{"compound": "Cu8Ni4InSn3", "space_group": "No. 107", "method": "HISS", "remark": "doubtful: it includes the strain energy of another functional's geometry", "ΔH_mix relative to Cu2NiSn (P4/nmm) and Cu2NiIn (P4/nmm) [meV atom⁻¹]": 3.439}